r2SCAN+D3(BJ)-ATM predicts that a neutral carbon-site vacancy (V$_{\mathrm{C}}$) in Si$_{11}$C (P$\bar{4}$m2) (supercell of 48 atoms, under silicon-rich conditions) has an energy of formation of 2.3 eV.

HISS gives a (0001)-oriented film of Mg$_2$CuAl (film thickness ~13 Å, plane indexed on the ordered lattice) a calculated energy gap of 0.0 eV.

mBEEF predicts that Al5P2As3 (Imm2) has a harmonic average of the effective mass of holes over crystal directions of 0.425 m_0.

HSE06 gives the (010) surface of LiAuP2 (C2/m) (11.3 Å film) a WF of 5.0 eV.

r²SCAN predicts that a (110)-oriented Zr$_3$ZnIn$_2$ surface (P4/mmm) (film thickness 6.5 Å) has a density of states N(E) averaged over approximately E$_F$ ± 0.2 eV of 1.011 states/eV per atom.

r²SCAN gives a neutral oxygen interstitial defect (O$_{\mathrm{i}}$) in CrNbCN (P4/mmm) (32-site supercell, all Δμ = 0 relative to the elemental phases) (remark: doubtful: it includes the strain energy of another functional's geometry) an energy of formation of 2.9 eV.

SevenNet-l3i5 (machine-learned potential) predicts that SnGe$_3$STe$_2$Se (P1) (remark: doubtful: the cell and its end members may not have kept one structure) has an excess enthalpy over a mechanical mixture of Pm SnGe$_3$STe$_3$ and Pm SnGe$_3$SSe$_3$ of -3.503 meV per atom.

r²SCAN predicts that titanium replacing tantalum (Ti$_{\mathrm{Ta}}$) in M-type GdTaO$_4$ (1 out of 4) has a net magnetic moment of the simulation cell (spin only) of 27 μB and a largest single-site spin moment (m$_{max}$) of 6.925 μB.